Calculated properties

When Cu8Ga7MoO16 (copper gallium molybdenum oxide) (space group P1) is calculated with r2SCANh, the density is 5.96 g/cm³ and the energy above competing phases is 230 meV/atom. We ran r2SCAN+rVV10 on SrCa2P2 (strontium calcium phosphide) (space group Pnma) and found that its density is 2.88 g/cm³, its energy above competing phases is 43 meV/atom and its cohesive energy is 4.01 eV/atom. When Pt5Cu4Ge (platinum copper germanide) (space group P4/m) is calculated with DFT (r2SCAN), the density is 15.81 g/cm³, the energy above competing phases is 9 meV/atom, the cohesive energy is 5.04 eV/atom and the states at Fermi level is 0.36 per eV per atom. When Cr3B2 (chromium boride) (space group P4/mbm) is calculated with DFT (r2SCAN), the density is 6.64 g/cm³, the energy above competing phases is 34 meV/atom, the cohesive energy is 4.87 eV/atom and the states at Fermi level is 0.77 per eV per atom. In the lab, Cr3B2 (phase not stated) shows a density of 6.1 g/cm³. When the Ba-Pd compound Ba6Pd (space group Pnma) is calculated with DFT (r2SCAN), the density is 3.70 g/cm³, the energy above competing phases is -8 meV/atom, the cohesive energy is 2.55 eV/atom and the states at Fermi level is 0.85 per eV per atom. We ran DFT (r2SCAN) on ZrTi4N6 (zirconium titanium nitride) (space group C2/m) and found that its density is 5.20 g/cm³, its energy above competing phases is 84 meV/atom, its cohesive energy is 6.58 eV/atom and its states at Fermi level is 0.31 per eV per atom. We ran DFT (r2SCAN) on MgMnTiS4 (magnesium manganese titanium sulfide) (space group Imma) and found that its density is 3.03 g/cm³, its energy above competing phases is 67 meV/atom, its cohesive energy is 4.44 eV/atom and its states at Fermi level is 0.21 per eV per atom. When BaCo2In9 (space group P6/mmm) is calculated with r2SCAN+rVV10, the density is 7.72 g/cm³, the energy above competing phases is 12 meV/atom, the cohesive energy is 3.22 eV/atom and the states at Fermi level is 0.17 per eV per atom. We ran DFT (r2SCAN) on the Sr-Cu-Ga compound SrCu2Ga (space group R-3m) and found that its density is 5.70 g/cm³, its energy above competing phases is -19 meV/atom, its cohesive energy is 3.38 eV/atom and its states at Fermi level is 0.45 per eV per atom. When RbIrS2 (rubidium iridium sulfide) (space group R-3m) is calculated with DFT (r2SCAN), the density is 6.73 g/cm³, the energy above competing phases is -26 meV/atom and the cohesive energy is 4.27 eV/atom. We ran r2SCAN+rVV10 on Zn3BeSe4 (zinc beryllium selenide) (space group I-42m) and found that its density is 5.16 g/cm³, its energy above competing phases is 9 meV/atom and its cohesive energy is 3.32 eV/atom. When VSe5 (vanadium selenide) (space group P-1) is calculated with r2SCAN+rVV10, the density is 5.04 g/cm³, the energy above competing phases is 129 meV/atom, the cohesive energy is 3.38 eV/atom and the states at Fermi level is 0.15 per eV per atom. We ran DFT (r2SCAN) on K3Os2O8 (potassium osmium oxide) (space group C2/m) and found that its density is 4.70 g/cm³, its energy above competing phases is 24 meV/atom, its cohesive energy is 4.66 eV/atom and its states at Fermi level is 0.48 per eV per atom. We ran DFT (r2SCAN) on Mg2ZnAs2 (magnesium zinc arsenide) (space group P3m1) and found that its density is 4.39 g/cm³, its energy above competing phases is 8 meV/atom and its cohesive energy is 2.73 eV/atom. We ran DFT (r2SCAN) on Na2ZnGeO4 (space group Pc) and found that its density is 3.89 g/cm³, its energy above competing phases is -20 meV/atom and its cohesive energy is 4.25 eV/atom. When FeSc17Ir6O36 (iron scandium iridium oxide) (space group P1) is calculated with DFT (r2SCAN), the density is 6.05 g/cm³, the energy above competing phases is 78 meV/atom and the cohesive energy is 6.57 eV/atom. When Pd5Se (palladium selenide) (space group C2/m) is calculated with DFT (r2SCAN), the density is 10.98 g/cm³, the energy above competing phases is 48 meV/atom, the cohesive energy is 3.93 eV/atom and the states at Fermi level is 0.81 per eV per atom. We ran r2SCAN+rVV10 on BiInO2 (space group R-3m) and found that its density is 8.87 g/cm³, its energy above competing phases is 59 meV/atom, its cohesive energy is 4.11 eV/atom and its states at Fermi level is 0.13 per eV per atom. When Cu16Cd7SnSi8S32 (space group Cm) is calculated with hybrid DFT (HSE06), the density is 4.19 g/cm³ and the energy above competing phases is 9 meV/atom. When Hg12Cd11VO24 (space group C2/m) is calculated with r2SCANh, the density is 8.81 g/cm³ and the energy above competing phases is 53 meV/atom. When Zr3TaSi2 (space group Fmm2) is calculated with DFT (r2SCAN), the density is 7.70 g/cm³, the energy above competing phases is 45 meV/atom, the cohesive energy is 6.47 eV/atom and the states at Fermi level is 0.41 per eV per atom. When CaCl2-type CaBr2 (space group Pnnm) is calculated with r2SCAN+rVV10, the density is 3.45 g/cm³, the energy above competing phases is 6 meV/atom and the cohesive energy is 4.02 eV/atom. When CaBr2 (Pnnm) is measured, the density is 3.35 g/cm³ (298 K) and the cohesive energy is 259.9 kcal/mol. We ran r2SCAN+rVV10 on Ca3GaO (space group Pm-3m) and found that its density is 3.18 g/cm³, its energy above competing phases is 11 meV/atom, its cohesive energy is 4.05 eV/atom and its states at Fermi level is 0.31 per eV per atom. We ran DFT (r2SCAN) on Li2BaTe2 (lithium barium telluride) (space group P-3m1) and found that its density is 4.27 g/cm³, its energy above competing phases is 18 meV/atom and its cohesive energy is 3.49 eV/atom.